Calculated properties

PBE+D3(BJ) predicts that W3MoS6Se2 in Imm2 (-1% biaxial strain in the (010) plane) (remark: doubtful) has a mean electron effective mass of 0.54 electron masses.